Calculated properties

Br-covered Si(001)-2×1, neutral P atom on Si's site, 2.36 nm² cell | r2SCAN+rVV10 | mean P–host bond length ⟨d⟩ at a site in the outermost atomic layer 2.31 Å | average P–host bond length for P in the second atomic layer 2.34 Å | mean length of the P atom's bonds to the host (in the third atomic layer (between the dimer rows)) 2.38 Å | mean length of the P atom's bonds to the host (in the third atomic layer (under a dimer row)) 2.33 Å | mean length of the P atom's bonds to the host (in the fourth atomic layer (between the dimer rows)) 2.37 Å | mean length of the P atom's bonds to the host (in the fourth atomic layer (under a dimer row)) 2.33 Å